First-principles data

crystal  space group  method  E_form [eV per atom]
ZrTiSnS6  Cm  r2SCAN+D3(BJ)  -1.31